Simulation summary

formula & symmetry & case & theory & remark & E(ε) − E(0) [meV per atom] & half-trace of the in-plane stress tensor (compression negative) [GPa] \\
\hline
NbWV2O8 & Cmm2 & +1.2% biaxial strain in the (100) plane & SevenNet-0 (machine-learned potential) & doubtful: it relaxed to a cell whose proportions differ from the given one's by over 8% & 4.286 & 4.841 \\